With r2SCAN+rVV10, we obtain for a Pca2_1 ZrO$_2$ (011) slab in vacuum (8 cation layers) (polarization axis c, -1.5% applied biaxial strain, 1 OH⁻ bound to the positively poled surface and as many H⁺ to the negatively poled one per 37 Å² cell) (remark: not checked against measurements) a d_1,2 (cation layers numbered from the P+ surface) of 1.424 angstrom, a d_2,3 (cation layers numbered from the P+ surface) of 2.005 angstrom, a d_3,4 (cation layers numbered from the P+ surface) of 1.766 angstrom, a d_4,5 (cation layers numbered from the P+ surface) of 1.859 angstrom, a d_5,6 (cation layers numbered from the P+ surface) of 1.784 angstrom and a d_6,7 (cation layers numbered from the P+ surface) of 1.893 angstrom.